First-principles data

Q: What does HSE give for the (O_As–Hᵢ) defect complex in zinc blende GaAs (space group F-43m) (charge +1, spin 1/2, about Cs symmetry, nucleus: As with 4 Ga at 2.45 Å, 6.09 Å from the atom with the most spin, mean of 2 alike) (remark: this charge is never the stable one; the sign means little, as η is near 1)?
A: The ⁷⁵As nuclear quadrupole coupling constant is -3.56 MHz and the η_EFG is 0.94.

Task: estimate the r²SCAN result for wurtzite-structure ZnS with 41.7% of its cation sites occupied by Cd (stress-free, Zn₂₈Cd₂₀S₄₈ SQS supercell, one configuration, monodomain) (remark: not checked against measurements).
Answer: piezoelectric stress constant e33 0.30 C/m², piezoelectric stress constant e31 -0.20 C/m², piezoelectric stress constant e15 -0.15 C/m² and e31,f piezoelectric coefficient of a substrate-clamped film -0.31 C/m²

Task: estimate the r2SCAN on r2SCAN+rVV10 geometries result for a surface O atom (bonded to H and 2 La, and to Si of the adsorbate; donating an H bond to Cl; 0.3 Å above the adsorbate-free surface's top heavy atom; one of 2 alike) beside reacted SiH2Cl2 (split into SiH2 (on O) and 2 × Cl (on La)) on hydroxylated hexagonal La2O3(0001), with 10.0 OH per nm² (coverage 0.83 per nm²) (remark: one of several forms of this termination; the surface is metastable, as it has a lower form; other products may be lower).
Answer: O Bader charge (ground state) -1.52 e

Q: What does LAK with a full core hole on r2SCAN geometries give for an O atom (neighbours Ga at 1.85 Å (which has 4 O), Ga at 1.87 Å (4 O), In at 2.28 Å (6 O); 2.49 Å from the defect) at an O vacancy (charge 0; the missing O was bonded to 2 Ga and 1 Zn; nearest metals Ga at 1.6 Å, Zn at 1.7 Å, Ga at 2.2 Å, Ga at 2.6 Å and In at 3.3 Å) in amorphous In-Ga-Zn oxide (In:Ga:Zn = 1:4:1) (1 eV broadening, energy scale calibrated to ZnO's measured peak) (remark: not checked against measurements; a learned potential made the glass)?
A: The oxygen K-edge photoabsorption cross section at peak 1 of 3 is 1.26 Mb, the oxygen K-edge photoabsorption cross section at peak 2 of 3 is 0.57 Mb and the σ_peak (O K-edge XAS, peak 3 of 3) is 0.54 Mb.

Task: estimate the r2SCAN+rVV10 result for a C atom (bonded to H, 2 C and Zr; one of 5 alike) of intact adsorbed ZrCp(NMe2)3 on clean Cu(111) (adsorbate coverage of 0.67 per nm²).
Answer: C-H bond distance 1.08 Å, shortest C–C bond length 1.41 Å, maximum C–C bond length 1.42 Å, C-Zr bond distance 2.58 Å and Δz above the uppermost heavy atom of the adsorbate-free surface 5.3 Å

Task: estimate the rev-vdW-DF2 result for the reaction Al(N(CH3)2)(CH3O)* → Al(N(CH3)2)* + CH3O* on Al-terminated D023-ZrAl3(110).
Answer: stretched Al-O bond length in the TS geometry (bond breaking) 2.05 Å, modulus of the imaginary harmonic frequency of the transition structure on a rigid slab 49 1/cm, q_ads(TS), net Bader charge -0.79 e and change in forward activation energy on including zero-point energy -0.03 eV

Q: What does DD-r2SCAN give for Cr on In's site in zinc-blende InP (space group F-43m) (net spin 3 μB at charge 0 and 4 μB at charge -1) (remark: such values missed their lab check)?
A: The vertical optical emission energy, conduction band to defect, charge 0 before capture is 0.36 eV, the E_abs for electron photoemission to the conduction band from q = -1 (vertical) is 0.73 eV, the photon energy of vertical emission on hole capture at charge -1, if radiative is 0.75 eV and the vertical optical ionization energy, hole to the valence band, initial charge state 0 is 1.12 eV.

Q: What does r²SCAN give for interstitial H near the interface of amorphous Al2O3 on amorphous SiO2 (3.6 Å into the amorphous SiO2 from interface 1, bonded to 1 O at charge +1, bonded to 1 Si at charge -1) (remark: one site in one model; a metastable level in HSE06; its depth differs with its charge; the same calculation in HSE06 missed its lab check)?
A: The Et − Ev (0/-1), a-Al₂O₃ is 1.48 eV.

Q: What does optB86b-vdW give for a bilayer of PtSSe (S-Pt-Se from the bottom) on PtS2 in AbC AcB stacking (sites lettered from the bottom, anions in capitals, strained to a common lattice) (remark: not checked against measurements; sensitive to the choice of valence shells)?
A: The vertical distance between the nearest atomic planes of adjacent layers is 2.749 Å.

Q: What does HSE give for the (Sc_Si–V_C) defect complex in 4H-SiC (space group P6₃mc) (minimum-energy configuration at every charge state) (remark: not checked against measurements)?
A: The Ω_rel at q = 0 is 4.8 Å^3, the formation energy sensitivity to equibiaxial tensile strain in the (001) plane for the defect with charge 0, ∂E_form/∂ε is -87 meV/%, the minimum ∂E_form/∂ε over orientations, uniaxial tension along [100] with lateral relaxation, charge state 0 is -67 meV/% and the strain derivative of the defect formation energy for uniaxial stress along [100] (tensile strain positive), charge state 0, maximum over defect orientations is 31 meV/%.

Q: What does r2SCAN+rVV10//rev-vdW-DF2 give for the reaction Al(Me-amd)I2* → AlI2* + Me-amd* on Al/Cu-terminated θ-CuAl2(101) (Me-amd: N,N'-dimethylacetamidinate) (remark: this method puts whole depositions too far uphill)?
A: The reaction energy at infinite separation of the adsorbed species is 0.46 eV.

Task: estimate the PBEsol on r2SCAN+rVV10 geometries result for a free-standing (111) film of 5 cation layers cut from polar orthorhombic (Pca21) HfO2 (polar axis c, with 4 × (O added as a peroxide) on each face per 45 Å² cell) (remark: not checked against measurements; the relaxation didn't fully converge; unsure, as the film's gap is nearly or fully closed in r2SCAN+rVV10; without spin, though a triplet is lower in r2SCAN+rVV10).
Answer: vacuum level (VL) offset of the +P face with respect to the −P face 0.48 eV

Task: estimate the r2SCAN with HSE06 band edges result for Ga_Ti in Pb₂ZrTiO₆ (space group R3m) (remark: a further charge may be stable; this method missed its lab check).
Answer: minimum stable charge q_min -1 e

Q: What does LC-ωPBE-D3(BJ)/SMD//B3LYP-D4 give for Si–N bond cleavage by aqueous NH₂O⁻ in the silicon nitride cluster model Si(NHSiH₃)₃-NH₂ (3 extra explicit H2O, [etchant] = 1 M, associative pathway) (remark: this method missed its lab check)?
A: The ΔG(separated reactants → adduct IM3) at 25 °C is 31.1 kJ mol⁻¹, the fourth transition-state free energy with respect to infinitely separated reactants (silicon–nitrogen bond cleavage, 25 °C) is 36.7 kJ mol⁻¹ and the ΔGPC relative to isolated reactants (T = 25 °C) is -20.9 kJ mol⁻¹.

Q: What does ωB97M-V/SMD//B3LYP-D4 with 12 explicit outer waters plus a DLPNO-CCSD(T) correction found without them give for the aqueous equilibrium [Sc(H2O)7]³⁺ + Br⁻ ⇌ [ScBr(H2O)5]²⁺ + 2 H2O (remark: the same calculation in ωB97M-V/SMD missed its lab check; the method's mean absolute error on like measurements is 2.3 log units; a species may have a lower form)?
A: The log10 of the complex formation constant at 25 °C is 2.3.

Q: What does LC-ωPBE-D3(BJ)/SMD//B3LYP-D4 give for the aqueous Si(OH)₂F-OSi(OH)₃ + F⁻ reaction (Si–O cleavage, SiO₂ cluster model) (6 extra explicit H2O, [etchant] = 1 M, associative pathway) (remark: this method missed its lab check; the change with temperature is unreliable)?
A: The log10(k_Eyring/s⁻¹) per bond at 80 °C with 1 mol/L etchant is 3.5.

Task: estimate the transition-state theory with Eckart tunneling on PBE0-D3(BJ)//ωB97X-D3(BJ) result for the gas-phase protolysis TiF4 + CH3SH → Ti(CH3S)F3 + HF (remark: the same calculation in ωB97M-V missed its lab check on rates).
Answer: log10(k∞/cm³ molecule⁻¹ s⁻¹) at 100 °C -22.9, log10(k∞/cm³ molecule⁻¹ s⁻¹) at 200 °C -20.9, log10(k∞/cm³ molecule⁻¹ s⁻¹) at 300 °C -19.6 and log10(k∞/cm³ molecule⁻¹ s⁻¹) at 400 °C -18.7

Q: What does r²SCAN give for P on Se's site next to Re on W's site in 2H-WSe2 (space group P63/mmc) (2H polytype, at the measured lattice, charge 0, atom: Re with 1 P at 2.42 Å and 5 Se at 2.50 to 2.51 Å, part of the defect)?
A: The net Bader charge on Re in the ground state is 0.54 e.

Task: estimate the RPBE-D3//r2SCAN+rVV10 result for the CH₄/α-Al₂O₃(1-102) adsorption system, bare surface (molecular adsorption, coverage 0.82 nm⁻²).
Answer: electronic adsorption energy ΔE_ads, exothermic negative -0.25 eV

Q: What does RPBE on r2SCAN geometries give for vacancy-mediated migration of Ca in OsAl (space group Pm-3m) (substituting for Al, as a complex with a vacant Al site) (remark: the same calculation in r2SCAN missed its lab check; an upper bound)?
A: The diffusion activation energy at constant vacancy concentration is 3.35 eV.

Q: What does r²SCAN give for tetragonal MoSi₂(110)/β-Si₃N₄(0001) coincidence interface with Al substituting for Si (lowest-energy site, one solute atom per 0.53 nm², 3:1 surface unit cell match, twist angle 29.9°, Si₃N₄ strain 3.1% and 2.8%) (remark: an idealized interface, with no sites tried inside the Si3N4)?
A: The shortest Al–N interatomic distance involving the solute is 1.96 Å, the shortest Al–Si interatomic distance involving the solute is 2.50 Å, the shortest Al–Mo interatomic distance involving the solute is 2.63 Å, the Q_Bader(Al solute) is 2.04 e and the V_Vor(Al solute) is 13.2 Å^3.

Task: estimate the GGA-PBEsol result for the band of the antisymmetric N-H stretch of weakly hydrogen-bonded NH2 bonded to Si (one mode per cell) at the reacting site after the step N-H* + RuCp2 → N-Ru(C5H5)* + CpH on β-Si₃N₄(0001) with NH₂ and NH coverages of 6.0 and 6.0 nm⁻² (simulation cell of 1.5 nm²) (remark: the product may have lower forms).
Answer: avg. bond length (stretching bonds) 1.022 Å

Task: estimate the PBEsol on HSE06 geometries result for the (Si_Hf–Sr_Hf) defect complex in ordered Hf₀.₅Zr₀.₅O₂ (space group Pc) (polar orthorhombic phase, Hf and Zr in alternate (001) planes, charge -1, spin 1/2, about C1 symmetry, nucleus: Zr with 7 O at 2.05 to 2.27 Å, 2.27 Å from the atom with the most spin) (remark: this charge is never the stable one; the isotropic part is numerically unsure by about 3 MHz; the isotropic part lacks core polarization).
Answer: isotropic ⁹¹Zr HFCC 7.61 MHz

Q: What does HSE06 at r2SCAN's lattice give for the (N_O–Zn_Ga) defect complex in beta-Ga₂O₃ (charge +3, at a 4-fold site of Ga and a 3-fold site of O, C1 but nearly Cs symmetry, local vibrational mode: the 2nd highest of 2, an asymmetric O-N-O stretch) (remark: its lab check passed, but had no case like this; may lie within the host's longitudinal optical band)?
A: The harmonic wavenumber ν̃ is 945 1/cm.

Task: estimate the optB88-vdW on rev-vdW-DF2 geometries result for an ordered monolayer of the alcohol C4H10O (R-OH → RO* + ½ H2, R = butyl) on bare Ag(111) (5.56 molecules per nm², 2 per cell) (remark: this kind of calculation missed its lab check; such changes were mostly too negative; noisy by about 0.05 eV).
Answer: work function difference (coated minus uncoated) -0.68 eV

Task: estimate the r2SCAN+rVV10 result for the reaction Si-O + H2 → Si-H + H-O of one molecule with one Si-O bond in B-doped silica glass with B/Si = 4/15 (simulated as Si₃₀B₈O₇₂) (at one 1.62 Å bond picked for a low transition state, with the attacked Si bonded to 4 O, and the leaving O to 1 B and 1 Si at an angle of 136° to the bond, at the transition state) (remark: the glass is a bond-switching model).
Answer: Bader charge on Si at the site of attack 3.21 e, Bader effective charge of the departing O atom -1.52 e, Bader charge on the attacking H atom of the molecule -0.58 e and AIM charge on the hydrogen atom being transferred 0.54 e

Task: estimate the G0W0@ωB97X-D3(BJ)//ωB97X-D3(BJ) result for gaseous MoCl(OH) (name: chloro(hydroxo)molybdenum) (remark: not checked against measurements).
Answer: EB of occupied level 1 (numbered from the HOMO, degenerate levels grouped) 8.4 eV, EB of occupied level 2 (numbered from the HOMO, degenerate levels grouped) 8.6 eV, EB of occupied level 3 (numbered from the HOMO, degenerate levels grouped) 9.5 eV, EB of occupied level 4 (numbered from the HOMO, degenerate levels grouped) 11.4 eV, EB of occupied level 5 (numbered from the HOMO, degenerate levels grouped) 11.7 eV and EB of occupied level 6 (numbered from the HOMO, degenerate levels grouped) 11.9 eV

Task: estimate the HSE06+D3(BJ) result for an S vacancy in the near-interface region of amorphous SiO₂ on a single MoS₂ layer (1.5 Å into the monolayer MoS2 from interface 1, at a site bonded to 3 Mo, Fermi level at the VBM of monolayer MoS2, against orthorhombic S8) (remark: one site in one model; a broken-symmetry spin state; not checked against measurements).
Answer: formation energy for a defect charge of -1 4.90 eV

Q: What does B3LYP-D4/C-PCM give for the third transition state in the aqueous cleavage of the B-N bond of B(NH2)2-NHB(NH2)2 (a cluster model of boron nitride) by HF (3 further explicit waters, etchant at 1 mol/L, associative path; at this point: H transfer)?
A: The B–N(leaving group) distance is 1.609 Å and the imag. freq. (abs. value) is 890 1/cm.

Task: estimate the DD-r2SCAN result for the (Ge_Ga–Li_Ga) defect complex in wurtzite GaN (N↑ − N↓ equivalent to 2 μB at q = +1 and 1 μB at q = 0) (remark: from an extrapolated curve; such values missed their lab check).
Answer: Franck–Condon shift dFC in charge state +1, from the geometry of charge state 0 0.62 eV and S (q = +1, from the q = 0 geometry) 15

Task: estimate the r2SCAN+rVV10 result for an S atom (bonded to H and C, and to Ti of the surface) of intact adsorbed MeSH on clean (101)-oriented anatase-type TiO₂ surface (adsorbate coverage of 0.86 per nm²).
Answer: S-H bond distance 1.35 Å, S-C bond distance 1.81 Å, d(S–Ti_surf) 2.70 Å and Δz above the uppermost heavy atom of the adsorbate-free surface 1.8 Å

Task: estimate the binary-encounter-Bethe (BEB) theory on Hartree-Fock orbitals with an ωB97M-V threshold result for gaseous CoI (name: cobalt monoiodide) (remark: not checked against measurements).
Answer: k_ion (Maxwellian electrons, kBT = 2 eV) 7.7e-16 m³/s